Calculated properties

| formula | space group | system | theory | remark | atomic volume [Å3/atom] |
|---|---|---|---|---|---|
| In$_{2}$Ga$_{2}$AlAs$_{5}$ | I$\bar{4}$m2 | ε$_{biax}$ = +1.6% in the (001) plane | DFT (PBEsol) | - | 25.2 |
| Ga3NAs2 | P3m1 | - | MACE-MPA-0 (machine-learned potential) | - | 19.5 |
| Ga2Al3As5 | Cm | -2.4% uniaxial strain along [100] | DFT-LDA | - | 22.1 |
| Ti2GaGe3 | Amm2 | +2.4% biaxial strain in the (001) plane | AM05 | - | 16.1 |
| LuInN$_{2}$ | I4$_{1}$/amd | - | DFT (PBEsol) | - | 12.9 |
| Mg$_{2}$NbN$_{3}$ | Cmcm | - | r2SCAN meta-GGA | - | 12.2 |
| Ba2LuFeO6 | Fm-3m | - | r2SCAN meta-GGA | not the ground state | 13.4 |
| Ti6AlIn2N3 | C2/m | - | DFT (PBEsol) | - | 13.7 |
| NaInCl4 | I-4 | - | r2SCAN meta-GGA | doubtful | 33.5 |
| In6N2P2SbAs | P1 | - | PET-MAD-S 1.6 (machine-learned potential) | - | 23.4 |
| Na$_{3}$TeO$_{3}$F$_{3}$ | R3 | 12 GPa | DFT (PBEsol) | - | 11.4 |
| ZrTiAu$_{2}$Al$_{2}$ | C2/m | - | r2SCAN meta-GGA | - | 17.3 |